{"compound": "HCl adsorbed on fluorinated rutile SnO2(110), with 4.7 terminal F and 4.7 bridging F per nm²", "system": "coverage 0.78 per nm², intact", "method": "r2SCAN+rVV10", "remark": "not checked against measurements; depends on the slab's thickness", "adsorption energy, defined as E(adsorbate/surface) − E(surface) − E(free adsorbate) [eV]": -0.34}
{"compound": "substitutional Al on the Ir site at the Σ3 (111)[11̄0] symmetric tilt grain boundary of CsCl-type IrAl", "system": "antisite coverage of 1 atom per 0.62 nm²", "method": "DFT (PBEsol)", "remark": "not checked against measurements", "minimum segregation energy over all sites, relative to a substitutional site in bulk IrAl (negative if bound) [eV]": -1.70}
{"compound": "CH₃I adsorbed on the Co (0001) facet", "method": "detailed balance with unit sticking on optB88-vdW//rev-vdW-DF2", "remark": "the same calculation in rev-vdW-DF2 missed its lab check on binding energies", "log10 of the desorption rate constant in s⁻¹ at 200 °C": 5.6, "log10 of the desorption rate constant in s⁻¹ at 300 °C": 7.1, "log10 of the desorption rate constant in s⁻¹ at 400 °C": 8.2}
{"compound": "A-lanthana", "system": "Nb(La) center", "method": "HSE06 hybrid DFT", "remark": "a further charge may be stable", "highest stable charge state [e]": 2}
{"compound": "scandium trialuminide", "space_group": "Pm3̄m", "system": "freestanding 0.61 nm (100) film, 3 atomic layers, Al-terminated on both sides, ordered O adlayer of 6 atoms/nm² on the top surface, T = 300 K, transport along [011]", "method": "PBEsol on rescaled r2SCAN geometries", "remark": "not checked against measurements", "ballistic Landauer conductance per unit width at μ − E_F = -0.2 eV [G₀/nm]": 4.48, "ballistic Landauer conductance per unit width at μ − E_F = -0.1 eV [G₀/nm]": 4.36, "ballistic Landauer conductance per unit width at μ − E_F = +0.1 eV [G₀/nm]": 3.29, "ballistic Landauer conductance per unit width at μ − E_F = +0.2 eV [G₀/nm]": 3.40}
{"compound": "an isolated pair of neutral Ne and Sb atoms", "system": "lowest electronic state found", "method": "scalar-relativistic r2SCAN", "highest occupied molecular orbital energy at a separation of 3 Å [eV]": -5.63, "highest occupied molecular orbital energy at a separation of 3.25 Å [eV]": -5.73}
{"compound": "a-Si₃N₄ with 4.3 NH₂/nm² and 4.3 NH/nm²", "system": "reaction [C5H9O2]* + Ru(EtCp)2 → EtCp* + [C5H9O2]Ru(EtCp) (Ru(EtCp)2 = bis(ethylcyclopentadienyl)ruthenium) at a full inhibitor layer of pivalic acid (bound by tBuCOOH + NH2* → C5H9O2* + NH3; 3.4 per nm²), less one molecule per cell,, 1.16 nm² slab cell, gas phase at 10 Pa", "method": "transition-state theory on HSE06-D3(BJ)//r2SCAN+rVV10", "remark": "not checked against measurements; from a constrained structure, not a true saddle; its edge-sharing tetrahedra may be unusually reactive; one patch of a glass that a learned potential made; the final products' energy is unknown; the slab has a lower form; with estimated vibrations", "log10 of the net rate per site in s⁻¹ at 150 °C, for this reaction in the absence of competing ones": -70.0, "log10 of the net rate per site in s⁻¹ at 250 °C, for this reaction in the absence of competing ones": -56.9, "log10 of the net rate per site in s⁻¹ at 350 °C, for this reaction in the absence of competing ones": -48.0}
{"compound": "thermal atomic layer deposition of TiSi on the silicon-terminated TiSi(210) surface (lattice parameters b < c < a) using TiI₄ followed by SiH₄", "system": "doses: 10 Pa for 2 s then 100 Pa for 10 s, with 5 s purges", "method": "a mean-field microkinetic model on RPBE//rev-vdW-DF2 (worse than guessing on published processes)", "remark": "this model missed its lab check; some by-products' volatility is assumed; no growth of TiSi; that may be false, as this functional puts deposition too far uphill; the amount may depend on the film's assumed reach", "net number of Si atoms deposited per unit area per cycle at 400 °C [atoms/nm²]": 0.00, "net number of Ti atoms deposited per unit area per cycle at 400 °C [atoms/nm²]": 0.00}
{"compound": "amorphous InGaZnO4 (cooled at 270 K/ps)", "system": "O atom (bonded to 1 In and 2 Ga; 3.64 Å from the defect) at interstitial H (charge -1; as a hydroxyl; nearest metals Ga at 2.2 Å, Ga at 2.3 Å, Ga at 2.6 Å, Zn at 2.7 Å and Ga at 2.8 Å)", "method": "HSE06 on r2SCAN geometries", "remark": "such values missed their lab check; a learned potential made the glass; metals trap two of the electrons, and in HSE06 such forms are almost never as stable as charge +1; includes a lasting rearrangement of the glass", "¹⁷O C_Q [MHz]": 5.55}
{"compound": "wurtzite cadmium sulphide", "system": "Ga(Cd) center", "method": "DD-RSH-CAM", "remark": "this method missed its lab check", "highest stable charge state [e]": 1, "lowest stable defect charge state [e]": 0.00}
{"compound": "gaseous PtBr2⁺", "system": "doublet, cation of: platinum dibromide", "method": "ωB97X-D3(BJ)", "remark": "a ground state's spin is unsure", "net atomic charge of platinum in the Hirshfeld scheme [e]": 0.59, "Hirshfeld q_min(Br) [e]": 0.14, "maximum Hirshfeld partial charge among the Br atoms [e]": 0.26, "Hirshfeld ρ_s(Pt)": 0.48, "min. Hirshfeld spin on one Br atom": 0.11, "highest Hirshfeld-partitioned spin population at a single Br center": 0.41}
{"compound": "Ce-doped rutile TiO₂ (1 Ce replacing Ti in 8 formula units)", "system": "stress-free, space group P1, the ideal rutile cell's axes a ≤ b, single domain at 0 K and fixed strain", "method": "DFT-LDA", "remark": "the same calculation in r2SCAN+rVV10 missed its lab check; functionals disagree on how polar it is; the cell is polar, so this may be a frozen ferroelectric's response; undoped rutile TiO2 comes out much too soft", "effective dielectric constant along the c axis over a ±1 MV/cm field range": 168, "electric polarisation induced by a 1 MV/cm field in the less polarisable sense of the c axis [μC/cm²]": 13.38, "energy-storage density W at E = 1 MV/cm (E ∥ c, stiffer polarity) [J/cm³]": 6.21, "P_ind (1 MV/cm, c axis, softer polarity) [μC/cm²]": 16.26, "U_stored (E = 1 MV/cm, E ∥ c, softer polarity) [J/cm³]": 6.33}